DFT results

orthorhombic Cd2SnO4, (0 1 0) facet, d_slab = 14.9 Å by DFT-PBEsol -> surface formation energy 0.96 J m⁻²
Li4WO4 (I4/m, #87), (1 0 1) facet, d_slab = 5.9 Å by PET-OMat-S (machine-learned potential) -> surface formation energy 0.44 J m⁻²
Pb6S5Se (P-3m1, #164), (10-10) facet, d_slab = 7.3 Å by PET-OMat-S (machine-learned potential) -> surface formation energy 0.33 J m⁻²
β-InGaO3, (1 0 0) facet, d_slab = 12.7 Å by DFT-PBEsol -> surface formation energy 0.51 J m⁻²
PbSnSSe (R3m), (11-20) surface, 8.4 Å film by DFT-PBE (remark: doubtful: it includes the strain energy of another functional's geometry) -> surface formation energy 0.16 J m⁻²
HgZnSSe (P3m1, #156), (11-20) facet, d_slab = 6.0 Å by PET-MAD-S 1.6 (machine-learned potential) -> surface formation energy 0.23 J m⁻²
chalcopyrite CdSnAs2, (1 1 0) facet, d_slab = 4.3 Å by DFT-PBEsol -> surface formation energy 0.47 J m⁻²
YSc2N3 (Cmcm, #63), (0 0 1) facet, d_slab = 4.7 Å by DFT-PBE -> surface formation energy 0.95 J m⁻²
C54 TiSi2 (Fddd), (100) surface, 6.0 Å film by PET-OMat-S (machine-learned potential) -> surface formation energy 2.01 J m⁻²
Ge2N2O (Imm2, #44), (1 1 0) facet, d_slab = 11.8 Å by PBEsol+D3 -> surface formation energy 1.94 J m⁻²
NbMo2CN2 (P3m1, #156), (11-20) facet, d_slab = 4.4 Å by DFT-PBE -> surface formation energy 2.67 J m⁻²
β-Si3N4, (0001) facet, d_slab = 4.4 Å by DFT (LDA) (remark: doubtful: it includes the strain energy of another functional's geometry) -> surface formation energy 3.37 J m⁻²; vs experiment: Si3N4 (phase not stated): mean surface energy = 1.8 J/m² (clean powder)
AlBN2 (P3m1, #156), (11-20) facet, d_slab = 7.1 Å by PET-MAD-S 1.6+D3(BJ) (machine-learned potential) -> surface formation energy 1.36 J m⁻²
SnP (I4mm), (100) surface, 11.6 Å film by PW91 (remark: doubtful: it includes the strain energy of another functional's geometry) -> surface formation energy 0.57 J m⁻²
baddeleyite TiO2, (0 0 1) facet, d_slab = 10.0 Å by SevenNet-0 (machine-learned potential) -> surface formation energy 0.61 J m⁻²; vs experiment: TiO2 (rutile, P42/mnm): mean surface energy = 2.2 J/m² (calorimetry)
CdZnO2 (Cm, #8), (0 1 0) facet, d_slab = 5.1 Å by MACE-MPA-0+D3(BJ) (machine-learned potential) -> surface formation energy 1.06 J m⁻²